compound, symmetry, theory, result
Co1 S4 Zr2, Cm, r2SCAN, 3d-projected electron count per Co site in the occupied bands 7.8; band center ε_3d − E_VBM of occupied Co states -2.09 eV; 4d-projected electron count per Zr site in the occupied bands 2.8; 3p-projected electron count per S site in the occupied bands 4.6; band center ε_3p − E_VBM of occupied S states -4.15 eV
K3VMo3O13·2H2O, C2/m, r2SCAN, 2p-projected electron count per O site in the occupied bands 4.8; band center ε_2p − E_VBM of occupied O states -2.14 eV; 1s-projected electron count per H site in the occupied bands 0.3; band center ε_1s − E_VBM of occupied H states -6.28 eV